{"formula": "hafnium zirconate (HfZrO₄)", "sg": "P1̄", "case": "interstitial argon (Arᵢ), ordered alloy", "xc": "DD-RSH-CAM", "remark": "this charge state isn't settled", "shortest Ar–O bond length, q = +2 [Å]": 2.48, "shortest Ar–O bond length, q = 0 [Å]": 2.35, "shortest Ar–O bond length, q = -1 [Å]": 2.38, "shortest Ar–O bond length, q = -2 [Å]": 2.40}